GaAl3P4 in P-43m, Mo_i, chemically ordered alloy by HSE06 -> shortest Mo–Al bond length, q = +2 2.56 Å, shortest Mo–Ga bond length, q = +1 2.55 Å, shortest Mo–Ga bond length, q = 0 2.50 Å